Calculated properties

Zr3FeCu (No. 12), (100) slab, film thickness 7.8 Å by r2SCAN+rVV10 (remark: doubtful: it includes the strain energy of another functional's geometry) -> surface energy 2.01 J/m²